- amorphous GaZnO_x (Ga/Zn = 2/1), O atom (bonded to 3 Ga; 3.28 Å from the defect) at an O vacancy (charge +2; the missing O was bonded to 3 Ga; nearest metals Ga at 2.0 Å, Ga at 2.2 Å, Ga at 2.4 Å, Zn at 3.1 Å and Ga at 3.1 Å): r²SCAN (remark: such values missed their lab check; a learned potential made the glass) quadrupole coupling C_Q of ¹⁷O 4.75 MHz, field-gradient asymmetry η 0.60
- a-In–Ga–Zn–O with cation ratio In:Ga:Zn = 10:1:1, random O atom, defect-free: LAK with a full core hole on r2SCAN geometries (remark: such values missed their lab check; a learned potential made the glass) onset of the O K-edge absorption (where the cross-section reaches 0.25 Mb, with 1 eV broadening, calibrated to ZnO's measured peak, mean over 32 sites) 531.43 eV, onset of the O K-edge absorption (where the cross-section reaches 0.25 Mb, with 1 eV broadening, calibrated to ZnO's measured peak, lowest of 32 sites) 530.81 eV, onset of the O K-edge absorption (where the cross-section reaches 0.25 Mb, with 1 eV broadening, calibrated to ZnO's measured peak, highest of 32 sites) 532.26 eV, scatter (1σ) of the onset of the O K-edge absorption (over 32 sites) 0.41 eV, onset of the O K-edge absorption (where the cross-section reaches 0.25 Mb, with 1 eV broadening, calibrated to ZnO's measured peak, mean over the 3 sites where it's bonded to 2 In and 1 Ga) 531.53 eV, onset of the O K-edge absorption (where the cross-section reaches 0.25 Mb, with 1 eV broadening, calibrated to ZnO's measured peak, mean over the 9 sites where it's bonded to 3 In) 531.10 eV
- reaction HF + In(OH)₂(OInF₂(H₂O))(H₂O) → InF₃(H₂O) + In(OH)₃(H₂O) in water, undissociated molecules at 1 mol/L in pure water, no explicit solvent: ωB97M-V/C-PCM//B3LYP-D4 (remark: checked against only a few measurements) Gibbs energy of reaction at 25 °C 17.5 kJ/mol
- am-HfO₂ with a surface OH concentration of 6.7 per nm², N atom (in C8H25N4Sn; bonded to 2 C and Sn, and to Hf of the surface) of reacted Sn(NMe2)4 (turned into C8H25N4Sn (with H from the slab, on Hf and O)), coverage 0.84 per nm²: r2SCAN ΔSCF on r2SCAN+rVV10 geometries (remark: its lab check passed, but had no case like this; one small patch, and a learned potential made the glass; other products may be lower) core-level N 1s binding energy (from the vacuum level of the adsorbate-free surface, calibrated to one measured line) 402.69 eV
- amorphous SiO₂ film surface with an areal OH density of 4.1/nm², reaction O-H* + Hf(NMe2)4 → O-Hf(NMe2)3* + HNMe2 (Hf(NMe2)4 = tetrakis(dimethylamido)hafnium) at a full inhibitor layer of acetic acid (bound by AcOH + OH* → C2H3O2* + H2O; 3.4 per nm²), 1.45 nm² cell: optB88-vdW//r2SCAN+rVV10 (remark: not checked against measurements; one patch of a glass that a learned potential made; the slab has a lower form) reaction energy (from the separated reactants to the adsorbed products) -1.48 eV, reaction energy (from the separated reactants to the separated products) -1.17 eV
- bare Ge(100), with buckled dimers (p(2×2)), O atom (bonded to 2 Ge of the surface) of reacted O2 (split into 2 × O (on Ge)), coverage 0.78 per nm²: r2SCAN ΔSCF on r2SCAN+rVV10 geometries (remark: not checked against measurements; other products may be lower) core-level O 1s binding-energy shift (relative to O bonded to 2 H in gaseous H2O) -5.35 eV, initial-state part of the O 1s shift (relative to O bonded to 2 H in gaseous H2O) -0.34 eV, final-state (screening) part of the O 1s shift (relative to O bonded to 2 H in gaseous H2O) -5.01 eV
- pristine (111) facet of Ir, ordered monolayer of the thiol C8H18S (R-SH → RS* + ½ H2, R = octyl), 5.24 molecules per nm², 1 per cell: rev-vdW-DF2 (remark: this kind of calculation missed its lab check; such tilts were far too large) tilt of the tails from the surface normal 4 degrees
- surface reaction Al(CH₃)Cl₂* → Al(CH₃)Cl* + Cl* on the Al-terminated γ-TiAl(110) surface: harmonic transition-state theory on optB88-vdW//rev-vdW-DF2 (remark: the same calculation in rev-vdW-DF2 missed its lab check on barriers) log10 of the forward rate constant in s⁻¹ (200 °C) 10.6, log10 of the forward rate constant in s⁻¹ (300 °C) 11.0, log10 of the forward rate constant in s⁻¹ (400 °C) 11.3, log10 of the backward rate constant in s⁻¹ (300 °C, per site at unit coverages) 12.3, log10 of the reaction probability per collision from the gas (300 °C) 0.0